Computed values

According to GGA-PBEsol, a neutral C-on-N antisite (site 3 of 3) in Ti6CN5 (space group P2/m) (24-atom cell) has a density of electronic states g(E) within roughly 0.4 eV on either side of the Fermi level of 0.358 states/eV per atom.
According to r²SCAN, hafnium indium carbide MAX phase (space group P6₃/mmc, #194) has a density of electronic states g(E) within roughly 0.4 eV on either side of the Fermi level of 0.250 states/eV per atom.
According to GGA-PBEsol, a N dopant on a C site (N_C) (next to 3 Si and 1 Sn) in GeSi₃C₃Sn (space group P3m1, #156) (16.7% N doping) has a density of electronic states g(E) within roughly 0.4 eV on either side of the Fermi level of 0.196 states/eV per atom.
At the r²SCAN level, hexagonal GST124 shows a density of electronic states g(E) within roughly 0.4 eV on either side of the Fermi level of 0.441 states/eV per atom.
At the DFT-LDA level, a Br dopant on a Te site (Br_Te) in ZrTe₂ (zirconium ditelluride) (space group P3̄m1, #164) (25% Br-doped, under -0.75% (0001) epitaxial strain) shows a density of electronic states g(E) within roughly 0.4 eV on either side of the Fermi level of 0.478 states/eV per atom.
At the WC level, a Ge dopant on a Si site (Ge_Si) (next to 3 Ni and 6 Pd) in palladium nickel silicide (PdNiSi) (space group P6̄2m, #189) (16.7% Ge doping) shows a density of electronic states g(E) within roughly 0.4 eV on either side of the Fermi level of 0.281 states/eV per atom.
According to r²SCAN, AlB2-type zirconium diboride has a density of electronic states g(E) within roughly 0.4 eV on either side of the Fermi level of 0.087 states/eV per atom.
At the revPBE level, a neutral Ti-on-Hf antisite in TiW2HfSi4 (space group Pmm2) (32-atom cell) shows a density of electronic states g(E) within roughly 0.4 eV on either side of the Fermi level of 0.486 states/eV per atom.
According to GGA-PBE, a Sc dopant on an Y site (Sc_Y) in AlB2-type yttrium diboride (space group P6/mmm, #191) (sublattice concentration 1/8) has a density of electronic states g(E) within roughly 0.4 eV on either side of the Fermi level of 0.329 states/eV per atom.
According to GGA-PBE, MnFePdNiPt4 (space group Amm2) has a density of electronic states g(E) within roughly 0.4 eV on either side of the Fermi level of 0.825 states/eV per atom, a spin polarization around the Fermi energy of -15.81 %, a maximum local spin moment of 3.740 μ_B and a mixing energy relative to MnFePdNi₅ and MnFePdPt₅ in the Amm2 structure of -25.20 meV/atom.
At the GGA-PBEsol level, a Ga dopant on a Si site (Ga_Si) in tetragonal tungsten disilicide (5.56% Ga doping) (remark: doubtful) shows a density of electronic states g(E) within roughly 0.4 eV on either side of the Fermi level of 0.169 states/eV per atom.
According to DFT-LDA, Ge3C (space group P3m1) (remark: doubtful) has a density of electronic states g(E) within roughly 0.4 eV on either side of the Fermi level of 0.181 states/eV per atom.
At the GGA-PBEsol level, a neutral N vacancy (V_N) (site 2 of 2) in Ti₄CN₃ (space group P4/mmm, #123) (cell size N_atoms = 32) shows a density of electronic states g(E) within roughly 0.4 eV on either side of the Fermi level of 0.386 states/eV per atom.
According to GGA-PBE, a Fe dopant on a Ni site (Fe_Ni) (site 2 of 2) in cobalt nickel silicide (Co₂Ni₃Si₁₀) (space group C2/m, #12) (sublattice concentration 1/6) has a density of electronic states g(E) within roughly 0.4 eV on either side of the Fermi level of 0.235 states/eV per atom.
According to GGA-PBEsol, a neutral Ru vacancy (site 2 of 2) in Ru3CoNi2Al6 (space group P-3m1) (36-atom cell) has a density of electronic states g(E) within roughly 0.4 eV on either side of the Fermi level of 0.298 states/eV per atom.
According to WC, Ni₄As₃Se₅ (space group R3, #146) has a density of electronic states g(E) within roughly 0.4 eV on either side of the Fermi level of 0.526 states/eV per atom.